First-principles data

Calculations on CdI2-type silicon(IV) sulfide with r2SCAN+D3(BJ) yield a volumetric mass density of 2.828 g/cm³, an average nearest-neighbor distance ⟨d_NN⟩ of 2.299 Å, a unit-cell edge length a of 3.272 Å, a c-axis lattice parameter of 5.839 Å and a shortest Si nearest-neighbor distance of 2.299 Å. As measured, SiS2 (Ibam) has a density of 2020 kg/m³ (298 K).
Calculations on Pt4 Se8 Ta1 Te2 in P3m1 with rVV10 yield a volumetric mass density of 8.765 g/cm³, an average nearest-neighbor distance ⟨d_NN⟩ of 2.614 Å, a unit-cell edge length a of 3.822 Å, a c-axis lattice parameter of 27.67 Å and an average nearest-neighbor distance at the 6-coordinate Ta site of 2.767 Å.
Calculations on Ge2 O6 Sr1 Zn1 in R-3 with r2SCAN+D3(BJ)-ATM yield a volume per atom of 13.2 Å³/atom.
Calculations on Ir6 Nb4 Ta3 in R-3m with PET-OMat-S (machine-learned potential) yield a volume per atom of 16.7 Å³/atom.
Calculations on CdHg5S2Se4 in P1 with PET-MAD-S 1.6 (machine-learned potential) yield a formation energy of -0.34 eV atom⁻¹.
With PBEsol, we obtain for Al2SbP in I-42d (at 0.5 GPa) an E_onset (α = 10 μm⁻¹) of 2.235 eV, a reflectivity at 589 nm of 35.59 %, a real part of the complex refractive index at 589 nm of 3.921, a 589 nm extinction coefficient of 0.363, a real part of the complex refractive index at 193 nm of 0.978 and a 193 nm extinction coefficient of 2.515.
With HSE06, we obtain for PrSeCl in P4/nmm a max. atomic spin moment m_s of 1.910 μB.
Calculations on Au4 Ba1 Sb2 in R-3m (in the unit cell of SrAu4Sb2) with r2SCAN yield an average DOS within approximately ±0.2 eV of the Fermi level of 0.222 states/eV per atom.
Calculations on C11H12FIN4O3 in P1 (1 GPa) with rVV10 (remark: without LO-TO splitting) yield a highest phonon wavenumber at q = 0 (without LO–TO splitting) of 3536 cm^-1.
With AM05, we obtain for In2 Se8 Zn5 in I-4m2 a computed band gap of 0.98 eV.
Calculations on Ba1 O6 Rh1 W1 in P312 with TPSS yield a computed band gap of 0.00 eV.
Calculations on Al1 In4 N1 Sb4 in R3m with r2SCAN yield an average DOS within approximately ±0.2 eV of the Fermi level of 0.126 states/eV per atom.
With r2SCAN, we obtain for Al1 Br6 Ga1 in Fm-3m a volume per atom of 32.6 Å³/atom.
Calculations on Ag1 Al1 Ge2 La1 in I-4m2 with BEEF-vdW yield an average DOS within approximately ±0.2 eV of the Fermi level of 0.386 states/eV per atom.
Calculations on C4 In8 S2 Se1 Te1 in Imm2 with PET-OMAD-S (machine-learned potential) yield a volume per atom of 17.8 Å³/atom.
With r2SCAN, we obtain for Al7 N1 Sb6 in I-4m2 a m_h* (harmonic average over directions) of 0.223 m₀.